4H-silicon carbide, carbon monovacancy (V_C), polytype 4H, site C_h, q = +2, N_def = 1E20 cm^-3, T = 300 K, BTE-RTA, carrier scattering excluded / HSE06 (partly with r²SCAN force constants) + T-matrix and Boltzmann transport (remark: the same calculation in r2SCAN missed its lab check on dopants that give free carriers; the defect's scattering is probably a little low; from a small supercell, whose images affect the defect strongly; a lower structure may have been missed; this charge state may not be the stable one) / frequency at which the cumulative κL reaches 50% of its total 2.6 THz / phonon mean free path Λ corresponding to a normalized cumulative thermal conductivity of 50% 1700 nm